Simulation summary

| Formula | Space group | Case | Method | Remark | Result |
|---|---|---|---|---|---|
| ordered GeSe0.75Te0.25 | No. 6 | - | rev-vdW-DF2 | - | hole mass (harmonic mean over directions) 0.342 m_e |
| Y3ScGa4O12 | No. 6 | - | rev-vdW-DF2 | - | hole mass (harmonic mean over directions) 1.243 m_e |
| AlN | Fm-3m | +1.5% uniaxial strain along [001] | rVV10 | - | hole mass (harmonic mean over directions) 0.611 m_e; energy relative to the unstrained cell 1.651 meV/atom; uniaxial stress, positive in tension 4.068 GPa |
| ordered Ta1.5Nb0.5O5 | No. 8 | - | vdW-DF | doubtful | hole mass (harmonic mean over directions) 2.187 m_e |
| NaLiBeGeSe4 | I-4 | - | revTPSS | - | hole mass (harmonic mean over directions) 0.659 m_e |
| BaSrSc4O8 | P-31m | - | WC | doubtful | hole mass (harmonic mean over directions) 3.340 m_e |
| NO2 | P-1 | at 1.5 GPa | rVV10 | doubtful | hole mass (harmonic mean over directions) 1.040 m_e |
| SiSSe | P21/c | -1% uniaxial strain along [001] | rev-vdW-DF2 | doubtful | hole mass (harmonic mean over directions) 1.731 m_e |